Computed values

| Compound | Space group | Method | Bulk modulus [GPa] |
|---|---|---|---|
| hafnium(IV) telluride | R-3m, #166 | r2SCAN+D4 | 23 |